DFT results

Calculations on neutral V_Ra in Ra2LaOsO6 (space group Fm-3m) (30-atom supercell) with HSE06 (remark: not the ground state) yield a computed energy gap between occupied and unoccupied states of 0.214 eV, a net μ_spin per cell of 7 μB and a highest spin moment of any atom of 1.639 μB.
Calculations on Bi_As in CuAsTe3 (space group P21) (1 out of 8) with PBEsol yield a computed energy gap between occupied and unoccupied states of 0.037 eV.
Calculations on Al_Ga (site 1 of 2) in ordered In0.5Ga0.5Se (space group R3m) (1 out of 8) with vdW-DF2 yield a computed energy gap between occupied and unoccupied states of 0.179 eV.
Calculations on neutral V_Sc (site 4 of 4) in ordered Sc0.625In0.375N (space group Fmm2) (32-atom supercell) with DD-RSH-CAM yield a computed energy gap between occupied and unoccupied states of 0.000 eV, a net μ_spin per cell of 3 μB and a highest spin moment of any atom of 0.355 μB.
With HSE06, we obtain for a neutral H interstitial in TaNb2P3 (space group Cm) (48-atom cell) a computed energy gap between occupied and unoccupied states of 0.000 eV.
With HSE06, we obtain for Zn substituting for Si in ZrPdSi (space group Pnma) (25% Zn) (remark: doubtful: the cell isn't fully relaxed) a computed energy gap between occupied and unoccupied states of 0.000 eV.
With PBEsol, we obtain for VMn2Se3 (space group Pm) a computed energy gap between occupied and unoccupied states of 0.000 eV.
Calculations on N_O (4-fold site) in orthorhombic perovskite NaUO3 (1 out of 24) with HSE06 yield a computed energy gap between occupied and unoccupied states of 0.225 eV, a net μ_spin per cell of 7 μB and a highest spin moment of any atom of 0.870 μB.
Calculations on As_Sn in 4H-SnS2 (1 out of 8) with PBE0 yield a computed energy gap between occupied and unoccupied states of 0.000 eV.
With r2SCAN, we obtain for Ge_Bi in Ga2AsBi (space group I-42d) (doped with 25% germanium) a computed energy gap between occupied and unoccupied states of 0.000 eV.
Calculations on neutral Ba_Sr (next to 6 Ba and 6 Sr) in Ba2Sr7 (space group P-31m) (27-atom supercell) with HSE06 (remark: doubtful) yield a computed energy gap between occupied and unoccupied states of 0.039 eV.
Calculations on Bi_Te in K2HgTe2 (space group Ibam) (1 out of 12) with LDA yield a computed energy gap between occupied and unoccupied states of 0.100 eV.
With HSE06, we obtain for NaLi2AcP2 (space group P-3m1) a computed energy gap between occupied and unoccupied states of 1.472 eV.
With r2SCAN, we obtain for Cu2HgSnSe4 (space group Pmn21) (remark: doubtful: the k-points may have missed a band edge, or a crossing of bands) a computed energy gap between occupied and unoccupied states of 0.033 eV.
Calculations on neutral C_i in FeGe2 (space group P42/mnm) (24-atom supercell) with AM05 (remark: doubtful: the moment doesn't fit the electron count, so bands are partly filled on this k-mesh) yield a computed energy gap between occupied and unoccupied states of 0.000 eV.
Calculations on Se_As (site 2 of 4) in In2AlAs2Sb (space group Cm) (doped with 12.5% selenium) with r2SCAN+D3(BJ) yield a computed energy gap between occupied and unoccupied states of 0.000 eV.
Calculations on Mo_Ta in M'-GdTaO4 (doped with 25% molybdenum) with HISS yield a computed energy gap between occupied and unoccupied states of 2.931 eV, a net μ_spin per cell of 29 μB and a highest spin moment of any atom of 6.944 μB.
Calculations on Ga_Sn (next to 2 S and 4 Se) in HfSnSSe3 (space group P2/m) (1 out of 4) with HSE06+D3(BJ) yield a computed energy gap between occupied and unoccupied states of 0.000 eV.
With HSE06+D3(BJ), we obtain for P_Se (site 3 of 3) in TiSe3 (space group P21/m) (1 out of 24) a computed energy gap between occupied and unoccupied states of 0.000 eV.
With WC, we obtain for Rb2MnF5 (space group P4/mmm) a computed energy gap between occupied and unoccupied states of 1.059 eV.
Calculations on TiS2 (space group I41/amd) with HSE06 yield a computed energy gap between occupied and unoccupied states of 0.081 eV.
Calculations on neutral V_B (site 2 of 4) in GaB2P3 (space group P3m1) (48-atom supercell) with LDA yield a computed energy gap between occupied and unoccupied states of 0.000 eV.
With r2SCAN, we obtain for neutral Ga_i in InGa3Al3Sb7 (space group Imm2) (28-atom supercell) a computed energy gap between occupied and unoccupied states of 0.000 eV.
With HSE06, we obtain for SrCuF4 (space group I4/mcm) a computed energy gap between occupied and unoccupied states of 5.261 eV and a highest spin moment of any atom of 0.824 μB.
Calculations on neutral In_i in In6Ga2Se7S (space group P3m1) (48-atom supercell) with rVV10 yield a computed energy gap between occupied and unoccupied states of 0.000 eV.
With HSE06, we obtain for Pd_V in zircon-type LuVO4 (space group I41/amd) (1 out of 6) a computed energy gap between occupied and unoccupied states of 1.988 eV, a net μ_spin per cell of 1 μB and a highest spin moment of any atom of 0.282 μB.
Calculations on Sc7NiI12 (space group R-3) with HISS yield a computed energy gap between occupied and unoccupied states of 1.595 eV and a highest spin moment of any atom of 0.779 μB.
With N12, we obtain for neutral Cu_i in ZrCl2I2 (space group P2/c) (30-atom supercell) a computed energy gap between occupied and unoccupied states of 0.000 eV.
Calculations on neutral In_As (site 2 of 4) in In2AlPAs2 (space group P3m1) (48-atom supercell) with PBE0 yield a computed energy gap between occupied and unoccupied states of 0.000 eV.
Calculations on V3GaO8 (space group P1) with HISS yield a computed energy gap between occupied and unoccupied states of 1.743 eV and a highest spin moment of any atom of 0.815 μB.
Calculations on ordered InAs0.75Sb0.25 (space group P-4m2) with PBEsol yield a computed energy gap between occupied and unoccupied states of 0.000 eV.
Calculations on neutral Ag_i in CsRbAgSb (space group P21/m) (32-atom supercell) with HSE06 yield a computed energy gap between occupied and unoccupied states of 0.000 eV.